DFT results

Crystal  Symmetry  System  Theory  Theoretical energy gap [eV]
B2 MgAu  No. 221  biaxially strained by +0.75% in the (001) plane  DFT-HSE06  0.0
SnLa4S3  No. 139  -  DFT-r2SCAN  0.0